First-principles data

At the r2SCAN level, Mn2FeAl3 (C2/m) shows a calculated band-gap energy of 0.00 eV. At the r2SCAN level, orthorhombic Ta2Ni3Rh3(112) surface (Pmmm) shows a r²SCAN ΔE_ads(F) of -1.501 eV. According to r2SCAN, orthorhombic La2Zn2O5 (Pnma) has a calculated band-gap energy of 2.27 eV. At the r2SCAN level, tetragonal LiSn4Se5 (I4/m) shows a mean atomic volume of 25.4 A^3/atom.